monoclinic HfO2 (P21/c), complex formed by substitutional Sc on the Hf site and substitutional C on the O site, charge +1, spin 1, on the O site with 3 Hf at a mean 2.08 Å, about C1 symmetry, nucleus: O with 4 Hf at 2.11 to 2.26 Å, 2.56 Å from the atom with the most spin by DD-PBE0 on HSE06 geometries (remark: the ground state is unsure) => ¹⁷O isotropic hyperfine coupling constant -7.54 MHz, anisotropic part b of the ¹⁷O hyperfine interaction (A∥ = a_iso + 2b) -2.20 MHz, spin density integrated over the atom's Voronoi cell 0.031 electrons
Ru(0001)/a-SiO2/Ru(0001) MIM structure with 1.1 added oxygen atoms per nm², Ru atom (bonded to 1 O at 1.93 Å and 9 Ru at 2.55 to 2.75 Å; bonded to the added O; 4.1 Å into the electrode from the electrode's other outer plane) at interstitial O (3.5 Å into the electrode from the electrode's outer plane) in a stack by PBEsol ΔSCF on r2SCAN geometries (remark: atoms' shifts narrowly missed their lab check; one small model of the interface) => Fermi-referenced Ru 3d binding energy of the solid minus the vacuum-referenced value for RuO4 gas -14.38 eV, Ru 3d BE shift vs. the mean BE inside the defect-free electrode 0.21 eV, initial-state contribution to the Ru 3d core-level shift relative to the mean line position inside the electrode without the defect 0.22 eV, final-state contribution to the Ru 3d core-level shift relative to the mean line inside the electrode without the defect -0.01 eV
amorphous 4:2:3 indium-gallium-zinc oxide, O atom (bonded to 2 In, 1 Ga and 1 Zn; 3.19 Å from the defect) at an O vacancy (charge 0; the missing O was bonded to 1 In, 1 Ga and 1 Zn; nearest metals Ga at 1.7 Å, Zn at 1.9 Å, In at 2.4 Å, Zn at 3.0 Å and Zn at 3.5 Å) by HSE06 on r2SCAN geometries (remark: such values missed their lab check; a learned potential made the glass) => C_Q (e²qQ/h) of ¹⁷O 3.31 MHz
ScF3(100) (6-fold coordinated site), reaction Sc* + 3 F* + SiI4(g) → Sc vacancy + ScF2I(g) + SiFI3(g) at a top Sc atom (originally bonded to 6 F), 1.62 nm² supercell by RPBE//r2SCAN+rVV10 (remark: r2SCAN+rVV10 missed its lab check on which materials etch; includes a rearrangement of the surface; the vacancy's form may be peculiar to r2SCAN+rVV10) => energy of the overall reaction per atom removed 3.92 eV
CuAu-ordered GaAlAs2 (P-4m2), Se on As's site, an ordered alloy by DD-RSH-CAM + a hydrogenic model with r2SCAN's band mass (remark: this method missed its lab check) => (0/+1) thermodynamic transition level above the valence band edge 2.00 eV, (0/+1) thermodynamic transition level below the conduction band edge 0.02 eV
a shorted capacitor of tetragonal (P4mm) BaTiO3 (001) between Pt(001) electrodes, 17 cation planes thick, ending in BaO, fcc Pt strained to fit the film, abrupt single-domain model, with Pb in place of all the outermost cations at its top interface, polarized away from the top interface by LDA on r2SCAN+rVV10 geometries (remark: the same calculation in HSE06 missed its lab check) => electron barrier height for polarization directed away from the interface 0.64 eV, electron barrier height for polarization directed toward the interface 0.85 eV, hole barrier height for polarization directed away from the interface 1.15 eV, p-type SBH (polarization into the interface) 0.93 eV
metal-insulator-metal stack (amorphous Al2O3, TaN(001) electrodes, O excess of 4.8 atoms/nm²), O atom (bonded to 3 Al at 1.80 to 1.82 Å; 5.2 Å from the defect's centre; 3.8 Å into the amorphous Al2O3 from the electrode's outer plane) at an O vacancy (2.0 Å into the amorphous Al2O3 from the electrode's outer plane) in a stack by LAK ΔSCF on r2SCAN geometries (remark: atoms' shifts narrowly missed their lab check; one small model of the interface; the stack has a lower, rebuilt form; includes a wider rearrangement of the stack) => O 1s BE shift vs. the same atom without the defect 0.08 eV
In-Ga-O in the amorphous phase (In:Ga at. ratio 1:2), O atom (bonded to 1 In and 2 Ga; 2.75 Å from the defect) at an O vacancy (charge 0; the missing O was bonded to 1 In and 2 Ga; nearest metals Ga at 1.5 Å, In at 1.5 Å, Ga at 2.5 Å, Ga at 3.3 Å and In at 3.4 Å) by HSE06 on r2SCAN geometries (remark: such values missed their lab check; a learned potential made the glass) => C_Q (e²qQ/h) of ¹⁷O 5.18 MHz
InAlP2:Zn (P-4m2, [Zn] = 6.8×10²⁰ cm⁻³, 6.25% of Al sites), ordered alloy, periodically repeated neutral dopants, lattice constants fixed at the undoped r2SCAN values, no SOC by r²SCAN (remark: the same calculation in HSE06 missed its lab check) => hole effective mass from the plasma frequency 0.682 mₑ, bare free-carrier plasmon energy 1.17 eV
Ir substituting for one Si atom in the top layer of the Co/Si-terminated CoSi(100) surface by rev-vdW-DF2 (remark: this method missed its lab check on pure metals) => segregation energy ΔE_seg referenced to a like site 4.4 Å beneath the surface (negative values favour this site) -0.47 eV
amorphous In-Zn oxide (In:Zn = 1:3), Zn atom (neighbours O at 1.95, 1.98 and 2.02 Å; H at 1.76 Å; nearest metal Zn at 2.90 Å; 1.76 Å from the defect) at an O vacancy holding two H (charge +2; as one H on metal and a hydroxyl; the missing O was bonded to 4 Zn; nearest metals Zn at 1.9 Å, Zn at 1.9 Å, Zn at 2.1 Å, Zn at 3.2 Å and Zn at 3.4 Å) by r2SCAN ΔSCF (remark: not checked against measurements; a learned potential made the glass; without the cell's charged background, about 0.2 eV higher per unit of positive charge) => Zn 2p core-level binding energy shift relative to the Zn average in the defect-free film 0.69 eV
the reaction N2H4* → 2 NH2* on Ir(111) precovered with 2.9 PF3 per nm², 1.03 nm² cell by optB88-vdW//rev-vdW-DF2 (remark: the same calculation in rev-vdW-DF2 missed its lab check on clean surfaces' barriers; the barrier may be too low, as DFT didn't follow the whole path; any barrier to entering the layer is left out) => transition-state energy referenced to the vapor-phase reactant -1.50 eV
V_N–H complex near the Si3N4/polar GaN interface, 1.4 Å into the GaN from its (0001) gallium-face interface with Si3N4 (interface 1) by HISS (remark: one site in one model; the passivant doesn't stay bonded at the defect; the defect moves or rebonds away from this site; its depth differs with its charge; not checked against measurements) => binding energy with respect to atomic H (positive = exothermic binding), q = +1 → +1 2.54 eV, binding energy with respect to atomic H (positive = exothermic binding), q = 0 → 0 3.38 eV
4H-SiC (P63mc), substitutional La on the C site, 4H phase, off-center La_C(h) in the +3 charge state by PBEsol (partly with r2SCAN force constants) + T-matrix (remark: not checked against measurements; the defect's scattering is probably a little low; a charged defect's resonance can depend on the cell's size; from a small supercell, whose images affect the defect strongly) => lowest resonance frequency of phonon scattering from scattering phase shifts, sharp and broad resonances alike 2.5 THz
Zn4SeS3 (P-43m), B on S's site, an ordered alloy by DD-RSH-CAM => (-1/0) thermodynamic transition level above the valence band edge 1.79 eV, (-1/0) thermodynamic transition level below the conduction band edge 1.91 eV, (-2/-1) thermodynamic transition level above the valence band edge 3.05 eV, (-2/-1) thermodynamic transition level below the conduction band edge 0.66 eV
wet-etch step in which H3PO4 in water breaks the Si-O bond of the SiO2 cluster model Si(OH)F2-OSiH3, no further explicit waters, etchant at 1 mol/L, associative path by ωB97M-V/C-PCM//B3LYP-D4 (remark: this method missed its lab check; the change with temperature is unreliable) => log10(k_Eyring/s⁻¹) per bond at 80 °C with 1 mol/L etchant 3.5, log10(k_Eyring/s⁻¹) per bond at 160 °C with 1 mol/L etchant 3.6